{"formula": "InAl2As3", "sg": "I-4m2", "xc": "PET-MAD-S 1.6+D3(BJ) (machine-learned potential)", "isotropic shear modulus μ (Hill approximation) [GPa]": 34.62, "aggregate Young's modulus Y (VRH) [GPa]": 88.33, "single-crystal elastic constant C11 [GPa]": 119.2, "single-crystal elastic constant C12 [GPa]": 27.75, "single-crystal elastic constant C13 [GPa]": 50.23, "single-crystal elastic constant C33 [GPa]": 96.09}
{"formula": "Al3PAsSb", "sg": "Cm", "xc": "SevenNet-l3i5 (machine-learned potential)", "isotropic shear modulus μ (Hill approximation) [GPa]": 28.96, "aggregate Young's modulus Y (VRH) [GPa]": 75.12}
{"formula": "Rb2NbPAs", "sg": "Immm", "xc": "SevenNet-0 (machine-learned potential)", "isotropic shear modulus μ (Hill approximation) [GPa]": 16.50, "aggregate Young's modulus Y (VRH) [GPa]": 42.94}
{"formula": "alpha-titanium", "sg": "P63/mmc, #194", "xc": "PET-OMAD-S (machine-learned potential)", "isotropic shear modulus μ (Hill approximation) [GPa]": 47.70, "aggregate Young's modulus Y (VRH) [GPa]": 124.8, "single-crystal elastic constant C11 [GPa]": 174.6, "single-crystal elastic constant C12 [GPa]": 79.12, "single-crystal elastic constant C13 [GPa]": 69.03, "single-crystal elastic constant C33 [GPa]": 195.6, "experiment": "shear modulus = 44 GPa (α (hcp), 293 K), Young's modulus = 120 GPa (hcp), C11 = 162 GPa (hexagonal, single crystal, 298 K), C12 = 92 GPa (α, hexagonal close-packed, single crystal, 298 K, adiabatic), C13 = 69 GPa (hcp, single crystal, 298 K), C33 = 181 GPa (α (hcp), single crystal, 298 K)"}